According to r2SCAN+rVV10, the etch step F2(g) → F (on a further Ge) + F (on the site's own Ge), with the surface's Ge-Ge and Ge-Ge (the named bond) parted, and Ge-H formed (the first reaction of F2 near the Ge-Ge back bond of (*Ge)3GeH) on Ge(111), with one H on each top Ge atom (1.25 nm² cell) (remark: not checked against measurements) has a ΔE (separated reactants → product) of -4.19 eV.

According to RPBE//r2SCAN+rVV10, the ligand transfer F* + AlCl(CH3)2 → CH3* + AlFCl(CH3), which hands CH3 to a top Al atom (originally bonded to 2 O and 2 F; already with 1 CH3 in place of as many F) on fluorine-passivated α-Al$_{2}$O$_{3}$(0001) with 10.2 fluorine atoms per nm² (surface area of 1.37 nm² per cell) (remark: not checked against measurements; the ligand ends on another atom; the starting surface has a lower form) has an energy change of reaction, separated reactants to products after desorption of -0.18 eV and an energy of the desorbed gaseous product relative to its adsorbed state of -1.20 eV.

According to RPBE//rev-vdW-DF2, dissociation of adsorbed Al(CH$_{3}$)$_{3}$I into adsorbed Al(CH$_{3}$)$_{2}$I and CH$_{3}$ on the (101) surface of θ-CuAl$_{2}$, Al/Cu-terminated (remark: this method puts whole depositions too far uphill; an adsorbate has partly split) has a ΔE$_{r}$ (each adsorbed species calculated separately) of -0.39 eV.

At the RPBE//r2SCAN+rVV10 level, the reaction O-H* + TiCl4 → O-TiCl3* + HCl (first ligand exchange) on hydroxylated anatase TiO2(001), with 4.7 terminal OH per nm² (1.28 nm² cell) (remark: not checked against measurements) shows a reaction energy at the most stable site found, from separated reactants to separated products of 0.65 eV.